DFT results

Q: What does r²SCAN give for the tetragonal holmium orthophosphate(110) surface (space group #141) (4.9 Å film)?
A: The total magnetic moment per atom is 0.67 μB per atom.

Task: estimate the GGA-PBEsol result for the rhombohedral Cl6NaTl2Y(11-20) surface (space group #148) (3.8 Å film).
Answer: E_surf 0.31 J/m2

Task: estimate the GGA-PBEsol result for the rhombohedral Li4N2Zn(11-20) surface (space group #166) (3.6 Å film).
Answer: EA 2.17 eV

Task: estimate the r2SCAN+rVV10+SOC result for monoclinic tungsten monoboride (space group #15).
Answer: electronic DOS in a window of about ±0.4 eV centered on the Fermi energy 0.354 states/eV per atom

Q: What does HSE give for the orthorhombic sodium nickelate(100) surface (space group #59) (5.6 Å film)?
A: The ionization potential (IP) is 5.07 eV.

Task: estimate the r²SCAN result for monoclinic Co3Fe3NiPt (space group #12).
Answer: electronic DOS in a window of about ±0.4 eV centered on the Fermi energy 0.737 states/eV per atom, spin polarisation of the electronic states near the Fermi level -66.60 % and largest atomic spin magnetic moment 3.109 μ_B

Task: estimate the r2SCAN+D3(BJ) result for a 2D sheet of orthorhombic BrO2U (space group #63) (1 layer).
Answer: largest atomic spin magnetic moment 0.860 μ_B

Task: estimate the vdW-DF-cx result for monoclinic CaH4O6Se (space group #15).
Answer: formation energy from the elements -1.32 eV/atom
In experiments on it, the formation enthalpy is -1709 kJ/mol (powder, 298 K, solution calorimetry).

Q: What does HSE give for a Ta-for-Ru substitution (TaRu) in tetragonal Ca2O7Ru2 (space group #141) (1 in 8) (remark: doubtful: the cells may differ in a second way, such as a distortion that only some of them made, so their differences needn't come from the stated change)?
A: The electronic DOS in a window of about ±0.4 eV centered on the Fermi energy is 0.316 states/eV per atom.

Task: estimate the BLYP result for a Pd-for-Rh substitution (PdRh) (site 1 of 2) in tetragonal CoLa8Rh5 (space group #82) (1 in 10) (remark: doubtful: it includes the strain energy of another functional's geometry).
Answer: substitution energy -0.13 eV

Q: What does r²SCAN give for Sc8InS4 (space group I4/m)?
A: The formation energy from the elements is -1.38 eV/atom.

Task: estimate the v2-sregTM result for a sheet of ZnIn2S4 (space group R3m) (2 layers) (remark: doubtful).
Answer: workfunction 3.58 eV

Q: What does r2SCAN+rVV10 give for a 2D sheet of monoclinic Br6Ca2Mn (space group #12) (2 layers)?
A: The EA is 3.69 eV.

Q: What does GGA-PBEsol give for the (10-11) surface of MgCoO3 (space group R-3) (8.1 Å film)?
A: The largest atomic spin magnetic moment is 1.867 μ_B.

Task: estimate the r2SCAN+rVV10+SOC result for the cubic HfRhRuZr(110) surface (space group #216) (4.6 Å film) (remark: doubtful: it includes the strain energy of another functional's geometry).
Answer: E_surf 2.07 J/m2

Task: estimate the HSE result for the tetragonal Cu2PdY3(110) surface (space group #123) (9.7 Å film).
Answer: workfunction 3.17 eV